First-principles data

L12 PtNi3 (Pm-3m), +3.6% shear strain between [110] and [001] / DFT (LDA) / density of states within about 0.2 eV of the Fermi energy 1.667 states/eV per atom / mean Fermi velocity ⟨vF⟩ 2.484 10⁵ m/s / DOS spin polarization near EF -54.92 % / largest local spin magnetic moment μ_spin 0.620 μB / energy difference ΔE with respect to the unstrained lattice 7.347 meV/atom / shear stress component 5.787 GPa
BaBiCuS3 (Cmcm, No. 63) / DFT-PBEsol / average volume per atom 23.1 Å3/atom
Al2MgSe2Te2 (C2, No. 5) / HSE03 / conduction-band effective mass 0.28 m₀
CMn2RuZn (P4/mmm, No. 123) / DFT-PBEsol (remark: not the ground state) / mass per unit volume 8.369 g/cm³ / ⟨dNN⟩ 2.072 angstrom / a-axis length 3.794 angstrom / lattice parameter c 3.974 angstrom / average distance from the Ru site to its 2 nearest neighbors 1.987 angstrom
Be4Hg2Se3Te3 (P3m1, No. 156) / hybrid DFT (HSE06) / mass per unit volume 6.213 g/cm³ / ⟨dNN⟩ 2.387 angstrom / a-axis length 4.022 angstrom / lattice parameter c 20.16 angstrom / average distance from the Hg site to its 4 nearest neighbors 2.684 angstrom
Al2BiSb (R-3m, No. 166) / PET-OMat-S (machine-learned potential) (remark: without LO-TO splitting) / highest Γ-point phonon frequency 245 cm⁻¹
GeSSe (P2/m, No. 10), on the lattice of PbSeS / DFT (r2SCAN) / ⟨dNN⟩ 2.496 angstrom / average distance from the Ge site to its 6 nearest neighbors 3.032 angstrom
half-Heusler NiSbY, +1.6% biaxial strain in the (001) plane, other dimensions held / DFT-PBEsol (remark: doubtful: the gap is so narrow that the bands may be inverted) / mh* (harmonic average over directions) 0.245 m₀
In5AlN4P2 (P3m1) / DFT-PBEsol / density of states within about 0.4 eV of the Fermi energy 0.103 states/eV per atom
MoReS2Te2 (Imm2, No. 44), -1.6% biaxial strain in the (001) plane / rev-vdW-DF2 / density of states within about 0.4 eV of the Fermi energy 0.394 states/eV per atom
Y6As2P3Te (C2/m), on the lattice of La6As2P3Te / DFT-PBEsol / Debye temperature derived from elastic moduli 301.9 K
PtAuSb2 (P-3m1) / DFT (LDA) / bulk modulus 117 GPa
Pt3S2Se3Te (Cm, No. 8) / DFT-PBEsol / density of states within about 0.2 eV of the Fermi energy 0.213 states/eV per atom
NOZr4 (I41md, No. 109) / MACE-MPA-0 (machine-learned potential) / average volume per atom 16.4 Å3/atom
MoNbS6W (P3m1, No. 156), -1.5% uniaxial strain along [11-20] / r²SCAN+D3(BJ) / a-axis length 3.222 angstrom / lattice parameter c 18.28 angstrom / mass per unit volume 5.763 g/cm³ / ⟨dNN⟩ 2.417 angstrom / shortest center-to-vertex distance in the S coordination polyhedron 2.403 angstrom / distance from sulfur to the furthest atom in its first coordination sphere 2.449 angstrom
C6CrNbTa4 (P2/m, No. 10) / hybrid DFT (HSE06) / net magnetic moment μ 0.21 μB/atom
PdPbF6 (R-3m) / PET-MAD-S 1.6 (machine-learned potential) (remark: without LO-TO splitting) / highest Γ-point phonon frequency 558 cm⁻¹
Ru2Ta (P6422, No. 181) / DFT (r2SCAN) / a-axis length 4.827 angstrom / lattice parameter c 6.811 angstrom / mass per unit volume 13.88 g/cm³ / ⟨dNN⟩ 2.651 angstrom / shortest center-to-vertex distance in the Ta coordination polyhedron 2.651 angstrom / distance from tantalum to the furthest atom in its first coordination sphere 2.812 angstrom
ordered InTe0.5Se0.5 (P-6m2, No. 187) / HSE06+D3 / a-axis length 4.178 angstrom / lattice parameter c 17.53 angstrom / mass per unit volume 5.465 g/cm³ / ⟨dNN⟩ 2.736 angstrom
O4SnV (I41md, No. 109), spins up-up-down-down / hybrid DFT (HSE06) / net magnetic moment μ 0.00 μB/atom
B1 gallium(III) antimonide / PET-MAD-S 1.6 (machine-learned potential) / average volume per atom 23.6 Å3/atom
IrO6RbSb (P312, No. 149), +5.4% shear strain between [11-20] and [0001] / hybrid DFT (HSE06) / theoretical band-gap energy 1.25 eV
ZrNH (P4222) / OFR2 / energy relative to the F-43m ordering 236.6 meV/atom
As2SnSr2 (Immm, No. 71) / PET-OMAD-S (machine-learned potential) / lowest optical phonon frequency at Γ (imaginary shown as negative) 80.15 cm⁻¹
CrF6Pt (P-1, No. 2), spins ferromagnetic / HISS / largest local spin magnetic moment μ_spin 2.504 μB
ZrSnPtTe6 (Cm), on the lattice of TiSnPtTe6 / DFT (LDA) (remark: doubtful: the gap is so narrow that the bands may be crossed or inverted) / theoretical direct band gap 0.328 eV
La4As2SSe2 (C2/m) / DFT-PBEsol / average volume per atom 27.2 Å3/atom
ordered Al1.5Ga0.5Se3 (Cm, No. 8), +1.5% biaxial strain in the (001) plane / MGGAC / conduction-band effective mass 0.47 m₀
NbPd2 (Immm, No. 71), -1.2% biaxial strain in the (001) plane / PET-OMat-S (machine-learned potential) / energy difference ΔE with respect to the unstrained lattice 4.911 meV/atom / direction-averaged in-plane stress σip (positive for tension) -4.120 GPa
C6Cl4S4 (P21/c, No. 14) / PBEsol+D3(BJ) (remark: doubtful: it includes the strain energy of another functional's geometry) / formation energy from the elements 0.13 eV/atom
Ba2TiO2S2 (P21/m) / DFT-PBEsol / formation energy from the elements -2.54 eV/atom
yttrium monoselenide (F-43m, No. 216) / BLYP / formation energy from the elements -1.50 eV/atom